Computed values

PbSe2 (Pa-3), (110) surface, 5.1 Å film; HSE12; E_vac − E_CBM 3.21 eV
ordered GaSe0.75S0.25 (Cm), 2D sheet, thickness of 2 layers; rev-vdW-DF2 (remark: doubtful); E_vac − E_CBM 4.37 eV